Formula & System & Theory & Remark & ¹⁷O QCC (C_Q) [MHz] \\
\hline
amorphous Ga-Zn oxide (Ga:Zn = 1:5) & O atom (bonded to 1 Ga and 3 Zn at 1.91 to 2.05 Å), defect-free, quenched sample 1 & LAK on r2SCAN geometries & such values missed their lab check; a learned potential made the glass & 2.89 \\
amorphous phase of In-Ga-Zn-O with 3:1:2 cation stoichiometry & O atom (bonded to 2 In and 1 Ga; 3.62 Å from the defect) at interstitial H (charge -1; as H on metal; nearest metals In at 1.7 Å, Ga at 2.9 Å, In at 3.0 Å, In at 3.4 Å and In at 3.4 Å) & HSE06 on r2SCAN geometries & such values missed their lab check; a learned potential made the glass; usually not the lowest form at this charge & 4.81 \\
amorphous In-Ga-Zn oxide (In:Ga:Zn = 2:1:1) & O atom (bonded to 4 In; 3.02 Å from the defect) at interstitial H (charge -1; as H on metal; nearest metals In at 1.8 Å, Ga at 2.4 Å, In at 2.6 Å, In at 3.2 Å and Zn at 3.4 Å) & HSE06 on r2SCAN geometries & such values missed their lab check; a learned potential made the glass; usually not the lowest form at this charge; includes a lasting rearrangement of the glass & -1.21 \\
a-InGaZnO4 (cooling rate 3 K/ps) & O atom (bonded to 2 Ga and 1 Zn at 1.84 to 1.95 Å), defect-free quenched configuration #5 & LAK on r2SCAN geometries & such values missed their lab check; a learned potential made the glass & 5.50 \\